HISS predicts that an O vacancy with 2 N in place of 2 O beside it near the interface of amorphous Al2O3 on amorphous InGaZnO4 (5.1 Å into the amorphous Al2O3 from interface 1) (remark: one site in one model; a metastable level in HSE06; the defect moves or rebonds away from this site; includes a wider rearrangement of the stack; the same calculation in HSE06 missed its lab check) has a thermodynamic charge-state transition energy (+1/0) measured from the valence band top of amorphous InGaZnO4 of 2.42 eV. r2SCAN+rVV10 predicts that Ta(NtBu)(NEtMe)3 adsorbed on α-cristobalite SiO2(101) with 4.9 single silanols per nm² (adsorbed without dissociation, 0.61/nm²) has a total Bader charge summed over the adsorbate atoms, net of nuclear charge of 0.11 e and a vacuum level shift upon adsorption of -0.57 eV. harmonic transition-state theory on rev-vdW-DF2 predicts that the dissociation step Al(N(CH3)2)2I(ad) → Al(N(CH3)2)2(ad) + I(ad) on the Al/Sc-terminated Al3Sc(111) slab (remark: this method missed its lab check on barriers; no saddle, as the path falls straight to the products) has a log10 of the reverse rate coefficient in s⁻¹ per surface site at 300 °C, for unit coverages of the reacting species of 9.4 and a log10 of the reactive sticking coefficient at 300 °C of 0.0. r2SCAN + T-matrix and Boltzmann transport predicts that tellurium incorporated on the antimony sublattice in zincblende GaSb [F-43m] (charge state +1, free-carrier scattering neglected, defect concentration 1 × 10²⁰ cm⁻³) (remark: this method missed its lab check on dopants that give free carriers; the defect's scattering is probably a little low) has a relative decrease in lattice thermal conductivity κ_L at 300 K of 11 % and an excess thermal resistivity at 300 K of 3.4 m K/kW. r2SCAN gives the fault with slip vector ½ × 1/6[11-2] on (111) in a random fcc Al0.917Mg0.083 alloy (segregation not included) (remark: not checked against measurements) a generalized stacking fault energy per unit area of 192 mJ/m². r2SCAN gives a Zn atom (bonded to 5 O; 3.73 Å from the defect) at an O vacancy holding one H (charge -1; as H on metal; the missing O was bonded to 2 Ga and 1 Zn; nearest metals Ga at 1.3 Å, Ga at 2.0 Å, Zn at 2.1 Å, Ga at 3.1 Å and Ga at 3.3 Å) in amorphous Ga-Zn-O with Ga:Zn = 2:1 (remark: such values missed their lab check; a learned potential made the glass; metals trap two of the electrons, and in HSE06 such forms are almost never as stable as charge +1) a C_Q(⁶⁷Zn) of 25.7 MHz and an asymmetry η_Q of the quadrupole coupling tensor of 0.49. DD-r2SCAN predicts that substitutional arsenic next to a carbon interstitial defect in diamond cubic Si (total magnetic moment 0 μB for q = +1 and 1 μB for q = 0, metastable configuration at q = 0) has a transition level ε(+/0) measured from the VBM of 0.68 eV and a transition level ε(+/0) measured down from the CBM of 0.47 eV. PBE0-D3(BJ)//ωB97X-D3(BJ) gives the RuF2Cl + Cl⁺ + 2e⁻ channel in the electron ionization of gas-phase RuF2Cl2 (remark: not checked against measurements; a ground state's spin is unsure) an E_th (thermochemical, 0 K) of 15.15 eV.